Within r²SCAN, tetragonal NiRh2Ga3 (#123) is found to have a ΔHf of -0.59 eV/atom.

monoclinic In3GaAsSb3 (#6) was studied in GGA-PBEsol, where its ΔHf equals -0.09 eV/atom.

Within HSE, trigonal BaAg2Te2 (#164) is found to have a ΔHf of -0.95 eV/atom.

tetragonal ZrPdAg (#107) was studied in mBEEF, where its ΔHf equals -0.55 eV/atom.